Simulation summary

[TASK] substitutional aluminum (Al_Hf) near the interface in an amorphous HfO2-on-InGaZn4O7 stack, both layers amorphous, 1.0 Å into the amorphous HfO2 from interface 1, at a site bonded to 5 O (remark: one site in one model; one charge is only metastable; the glass itself may hold the carrier; the same calculation in HSE06 missed its lab check): transition level above valence band of amorphous InGaZn4O7 (0/-1) = -0.01 eV
[TASK] C on O's site near the interface of amorphous Al2O3 on amorphous InGaZn4O7, 6.6 Å into the amorphous InGaZn4O7 from interface 1 (remark: one site in one model; a nearby site is lower; a lower state of another sort isn't counted; includes a wider rearrangement of the stack; an unsure charge correction; the same calculation in HSE06 missed its lab check): transition level above valence band of amorphous InGaZn4O7 (+6/+4) = 1.02 eV